Q: What does DFT-HSE06 give for a (1 0 0) slab of Au₅Ba₂Ga [I4mm] (thickness t = 13.0 Å) (remark: doubtful: the cells may differ in a second way, such as a distortion that only some of them made, so their differences needn't come from the stated change)?
A: The workfunction is 3.76 eV.

Task: estimate the HSEsol+SOC result for a (112̄0) slab of Ag₂BaCaZn₂ [P3̄m1] (thickness t = 7.0 Å).
Answer: workfunction 3.08 eV

Task: estimate the HSE12s result for a (1 0 1) slab of CaCu₄Zn₂ [I4/mmm] (thickness t = 7.8 Å).
Answer: workfunction 4.21 eV

Task: estimate the EV93 result for a (112̄0) slab of OSiY [R3̄m] (thickness t = 5.6 Å) (remark: doubtful).
Answer: workfunction 3.08 eV

Q: What does DFT-PBEsol give for a (1 1 0) slab of Ru₂Ti₃W [P4/mmm] (thickness t = 8.7 Å)?
A: The workfunction is 4.64 eV.

Task: estimate the BLYP result for a (001) thin film of Ba₂LaO₃ (thickness t ≈ 12 Å (ordered-cell indices), Sr substitution at the outermost Ba sites).
Answer: workfunction 0.55 eV

Task: estimate the DFT (LDA) result for the (100) surface of Zr8Cu [I4/mmm] (18.9 Å film).
Answer: workfunction 3.70 eV

Task: estimate the DFT (LDA) result for a (1 0 1) slab of Ni₂Si₂Sr [I4/mmm] (thickness t = 7.5 Å).
Answer: workfunction 4.10 eV

Q: What does HISS give for a (1 1 0) slab of AgCuLaY [P4mm] (thickness t = 5.0 Å)?
A: The workfunction is 2.98 eV.

Task: estimate the DFT-HSE06 result for the neutral S vacancy (VS) (next to 1 Ta) in a sheet of PtS₆SnTa (27-atom supercell) (remark: doubtful).
Answer: workfunction 5.04 eV

Q: What does DFT-PBEsol give for a (1 1 0) slab of CdCoMnSi [P4mm] (thickness t = 7.8 Å)?
A: The workfunction is 4.54 eV.

Task: estimate the DFT-PBEsol result for a (100) film of Sr2IrO3 (about 7 Å thick (on the ordered crystal's own axes)).
Answer: workfunction 2.50 eV

Task: estimate the HSEsol result for a (1 0 0) slab of Mo₂Nb₆Ta [C2/m] (thickness t = 14.6 Å).
Answer: workfunction 3.83 eV

Q: What does DFT-HSE06 give for the neutral La vacancy (VLa) in a sheet of LaSTe₂ (32-atom supercell) (remark: doubtful)?
A: The workfunction is 5.38 eV.

Task: estimate the mBEEF result for a (0 0 1) slab of Pd₅Se₂ [C2/c] (thickness t = 10.9 Å).
Answer: workfunction 5.11 eV

Task: estimate the DFT-PBEsol result for a (1 1 0) slab of In₃Pd₇ [C2/m] (thickness t = 7.8 Å).
Answer: workfunction 4.61 eV

Task: estimate the DFT-HSE06 result for the (010) surface of FeCo5 [Cmmm] (10.5 Å film).
Answer: workfunction 4.08 eV

Q: What does DFT-HSE06 give for the (10-10) surface of Pt [P63/mmc] (9.5 Å film)?
A: The workfunction is 5.55 eV.
In experiments on Pt (phase not stated), the work function is 5.65 eV (clean surface in vacuum).

Q: What does DFT-r2SCAN give for a (112̄0) slab of AgAl₃Ni [R3m] (thickness t = 5.7 Å)?
A: The workfunction is 4.30 eV.

Task: estimate the OFR2 result for a (100) film of NiAl2 (about 8 Å thick ({100} on the underlying tetragonal axes), with Si for the outermost Al).
Answer: workfunction 4.49 eV

Task: estimate the DFT-HSE06 result for a (110) thin film of CuIr (thickness ≈ 8 Å, indexed as {110} in the underlying tetragonal cell, Ru substituted for the outermost Cu).
Answer: workfunction 5.64 eV

Q: What does DFT-PBEsol give for a (1 0 1) slab of Ag₂InY₃ [P4/mmm] (thickness t = 10.3 Å)?
A: The workfunction is 3.48 eV.

Q: What does DFT (LDA) give for a (0 1 0) slab of BaInZn [C2/m] (thickness t = 5.0 Å)?
A: The workfunction is 2.03 eV.

Q: What does DFT-PBEsol give for a (112̄0) slab of BaCa₆ [R3̄] (thickness t = 8.2 Å)?
A: The workfunction is 2.72 eV.